In$_{4}$AlP$_{2}$As$_{3}$(100) surface (I-4m2, No. 119), film thickness 6.3 Å
functional: DFT (PBEsol)
mean nearest-neighbour (NN) spacing: 2.532 Å
slab thickness d between the centres of the outermost atoms: 4.822 Å
shortest interatomic distance: 2.451 Å

rhombohedral GeSe (R3m), sheet, 1 layer
functional: rev-vdW-DF2
mean nearest-neighbour (NN) spacing: 2.547 Å
vertical height h between the lowest and highest atoms: 1.442 Å
length of lattice vector a: 3.637 Å

SnGeBiSb$_{3}$Se$_{8}$, nanosheet
functional: DFT (PBEsol)
mean nearest-neighbour (NN) spacing: 2.765 Å
vertical height h between the lowest and highest atoms: 10.52 Å
length of lattice vector a: 4.015 Å
b: 6.959 Å
average distance between Bi and its 6 nearest neighbours: 2.935 Å
average distance between Sb and its 6 nearest neighbours: 2.885 Å

marcasite-type nickel diantimonide(100) surface, film thickness 10.4 Å
functional: DFT (PBE)
mean nearest-neighbour (NN) spacing: 2.502 Å
slab thickness d between the centres of the outermost atoms: 9.972 Å
shortest interatomic distance: 2.456 Å

InGaBP3 (P3m1), (11-20) surface, 3.7 Å film
functional: DFT (PBEsol)
mean nearest-neighbour (NN) spacing: 2.116 Å
slab thickness d between the centres of the outermost atoms: 2.650 Å
shortest interatomic distance: 1.868 Å

Pt$_{2}$GeSi(100) surface (Pmn2$_{1}$, No. 31), film thickness 5.5 Å
functional: DFT (PBEsol)
mean nearest-neighbour (NN) spacing: 2.406 Å
slab thickness d between the centres of the outermost atoms: 3.830 Å
shortest interatomic distance: 2.364 Å

W3Mo (Immm), (010) surface, 4.5 Å film
functional: DFT (PBEsol)
mean nearest-neighbour (NN) spacing: 2.581 Å
slab thickness d between the centres of the outermost atoms: 2.083 Å
shortest interatomic distance: 2.579 Å

Hf2S3Se (Cm), sheet, 3 layers
functional: r²SCAN+D3(BJ)
mean nearest-neighbour (NN) spacing: 2.559 Å
vertical height h between the lowest and highest atoms: 15.04 Å
average layer spacing d$_{avg}$: 5.999 Å

CuInF$_{4}$(100) surface (C2/m, No. 12), film thickness 13.7 Å
functional: DFT (PBEsol)
mean nearest-neighbour (NN) spacing: 2.022 Å
slab thickness d between the centres of the outermost atoms: 12.83 Å
shortest interatomic distance: 1.852 Å

PtCoOSe (R3m), (11-20) surface, 6.1 Å film
functional: DFT (PBEsol)
mean nearest-neighbour (NN) spacing: 1.973 Å
slab thickness d between the centres of the outermost atoms: 5.089 Å
shortest interatomic distance: 1.790 Å

tantalum phosphide(11-20) surface (P-6m2, No. 187), film thickness 9.9 Å
functional: DFT (PBEsol)
mean nearest-neighbour (NN) spacing: 2.480 Å
slab thickness d between the centres of the outermost atoms: 8.306 Å
shortest interatomic distance: 2.443 Å

WMo5 (P2/m), (100) surface, 5.4 Å film
functional: DFT (PBEsol)
mean nearest-neighbour (NN) spacing: 2.516 Å
slab thickness d between the centres of the outermost atoms: 3.974 Å
shortest interatomic distance: 2.487 Å